DFT results

Compound  Space group  System  Method  Result
hexagonal Ta₃C₂P  No. 194  -  r2SCAN  energy of formation -0.74 eV/atom
hexagonal V₂OsN  No. 194  -  r2SCAN  energy of formation -0.82 eV/atom
trigonal Rb₂CrF₆  No. 164  -  PBE  largest atomic moment 1.59 μB; magnetisation 0.15 T; lead of parallel spins over the best other order 0.0 meV per magnetic atom
orthorhombic CrVTe₂I  No. 62  -  r²SCAN+rVV10  largest atomic moment 3.33 μB; magnetisation 0.51 T; lead of parallel spins over the best other order 1 meV per magnetic atom
monoclinic Ca₅Ni₂B₄N₆  No. 5  -  PBE  net moment 0.00 μB/atom
orthorhombic BaPt₅Pb₃  No. 63  -  r2SCAN  density 13.74 g/cm³; energy above competing phases 136 meV/atom; cohesive energy 4.68 eV/atom; states at Fermi level 0.44 per eV per atom
trigonal U₃As₂N₃  No. 156  -  r2SCAN  energy of formation -1.34 eV/atom
tetragonal Hf₂MnCu  No. 123  double counting: fixed, kelvin: 600  PBEsol+DMFT at 600 K with a fixed double counting  magnetic ions' share of the states at the poorer edge of the gap by DMFT, taken as 0 if there is no gap or a wide band sets it 0.0 %; mean lasting moment of the Mn atoms by DMFT 1.3 μB
rhombohedral ordered CaZr₀.₅Ti₀.₅O₃  No. 146  -  r2SCAN  density 4.07 g/cm³; energy above competing phases 41 meV/atom; cohesive energy 6.64 eV/atom
CsKTl2F6  F-43m  no spin  r2SCAN  calculated band gap 2.41 eV
LuBiO2Cl2  R3m  -  HSE06  calculated band gap 4.48 eV
tetragonal SrNi₂F₆  No. 121  -  r2SCAN  density 4.43 g/cm³; cohesive energy 4.69 eV/atom
hexagonal W₂IrB₇  No. 187  -  r2SCAN  net moment 0.00 μB/atom
orthorhombic DyRh₂Si  No. 63  -  PBE  energy of formation -1.03 eV/atom
triclinic Sc₅InAl₂O₁₂  No. 1  -  r2SCAN  energy of formation -3.46 eV/atom
cubic WOsSi  No. 216  -  rev-vdW-DF2  volume 16.7 Å³/atom